At the r2SCAN with HSE06 band edges level, O vacancy in CaGa2O4 in P21/c (site 4e at 0.03 0.53 0.82) (remark: further charges may be stable) shows an emission width at 300 K (electron capture at charge +1) of 0.72 eV.
According to r2SCAN with HSE06 band edges, a Bi_i center in triclinic AgBi3O2(PO4)2 in P1 (remark: further charges may be stable) has a transition level above valence band (+3/+1) of 2.19 eV and a transition level below conduction band (+3/+1) of 1.53 eV.